Computed values

GaInTe2 in P2/m; DFT (PBE); E_form -0.25 eV atom⁻¹
Al2In4B2SbAs7 in Amm2; MACE-MPA-0 (machine-learned potential); E_form -0.05 eV atom⁻¹
V2WMoO8 in P1; DFT-LDA (remark: doubtful: it includes the strain energy of another functional's geometry); E_form -2.52 eV atom⁻¹
WMoGeSi3 in Amm2; DFT-LDA (remark: doubtful: it includes the strain energy of another functional's geometry); E_form -0.39 eV atom⁻¹
NbTa3S8, 2D sheet; PET-OMat-S (machine-learned potential); E_form -1.06 eV atom⁻¹
AuPtNb6 in Pm-3; PET-OMAD-S (machine-learned potential); E_form -0.29 eV atom⁻¹
InScN2 in R-3m; r2SCAN meta-GGA; E_form -1.03 eV atom⁻¹
Sr2CN2Cl2 in C2/m; DFT (PBEsol); E_form -1.65 eV atom⁻¹
GaInSSe in R3m; PET-MAD-S 1.6+D3(BJ) (machine-learned potential); E_form -0.68 eV atom⁻¹
Li2GaAlO4 in C2221; RPBE (remark: doubtful: it includes the strain energy of another functional's geometry); E_form -2.29 eV atom⁻¹
MnRh2Pd2In in Pm; AM05 (remark: doubtful: it includes the strain energy of another functional's geometry); E_form -0.21 eV atom⁻¹
Pb3Cd2Te5 in C2/m; DFT (PBE); E_form -0.36 eV atom⁻¹
W2Si3Ge in Amm2; DFT (PBEsol); E_form -0.32 eV atom⁻¹
AlIn4PAs4 in R3m; DFT (PBE); E_form -0.27 eV atom⁻¹
L21 AlFe2Cr; DFT (PBEsol); E_form -0.18 eV atom⁻¹
ZnCd2MgS3O in Pm; MACE-MPA-0 (machine-learned potential); E_form -1.00 eV atom⁻¹
Pt2ThSi2 in P4/nmm; DFT-LDA (remark: doubtful: it includes the strain energy of another functional's geometry); E_form -1.17 eV atom⁻¹
PdIrSi2 in Pmn21; DFT (PBEsol); E_form -0.72 eV atom⁻¹
Ti2RuCu in P4/mmm; rev-vdW-DF2 (remark: doubtful: it includes the strain energy of another functional's geometry); E_form -0.39 eV atom⁻¹
Nb2HfCN2 in Immm; DFT (PBEsol); E_form -1.25 eV atom⁻¹
Ti4NbZr2HfSi8 in Pmm2; AM05 (remark: doubtful: it includes the strain energy of another functional's geometry); E_form -0.59 eV atom⁻¹
BiSbS2I2 in Pmn21; PBE+D4 (remark: doubtful: it includes the strain energy of another functional's geometry); E_form -0.61 eV atom⁻¹
GaInSbP in I212121; DFT (PBE) (remark: doubtful: it includes the strain energy of another functional's geometry); E_form -0.19 eV atom⁻¹
NiRu2 in P-3m1; AM05; E_form 0.15 eV atom⁻¹
Al6As4BiSb in C222; PET-OMat-S (machine-learned potential); E_form -0.29 eV atom⁻¹
SnGeS2Se2 in P2/m, 2D sheet, layer count 1; PBEsol+SOC (remark: doubtful: it includes the strain energy of another functional's geometry); E_form -0.26 eV atom⁻¹
WGe2 in I4/mmm; DFT (PBE); E_form 0.14 eV atom⁻¹
AlInCu2O4 in P-6m2; DFT (PBEsol); E_form -1.57 eV atom⁻¹
TaSnSe4 in P2/m, sheet, 1 layer; PET-MAD-S 1.6 (machine-learned potential) (remark: doubtful: it includes the strain energy of another functional's geometry); E_form -0.63 eV atom⁻¹
Au5AgIn2O4 in Pm; DFT (PBE); E_form -0.12 eV atom⁻¹
Ni2GeSi in P21/m; DFT (PBE); E_form -0.39 eV atom⁻¹
3R-MoSe2, 2D sheet, layer count 1; PBE+D2 (remark: doubtful: it includes the strain energy of another functional's geometry); E_form -0.59 eV atom⁻¹